First-principles data

crystal, system, functional, remark, "surface stress σs parallel to the 5.08 Å side of the cell (+ tensile, − compressive) [N/m]", tension-positive surface stress at right angles to the cell's 5.08 Å side [N/m], absolute shear surface stress along the 5.08 Å lattice vector [N/m]
"substrate-free ZrO2 film with a thickness of 8 cation layers, cut parallel to the (110) plane of the polar Pca21 crystal", "polar c axis, coverage of 2 H2O per 37 Å² on each face", r2SCAN+rVV10, not checked against measurements, -1.11, -0.93, 0.00